r2SCAN+U predicts that PbNiO₃ in #148 has an incompressibility of 157 GPa.

r2SCAN gives Sc₂BC₂F in #62 an incompressibility of 109 GPa.

r2SCAN gives NaLa2RuO6 in P21/c an incompressibility of 115 GPa.

r2SCAN+rVV10 gives AuGeP in #9 an incompressibility of 96 GPa.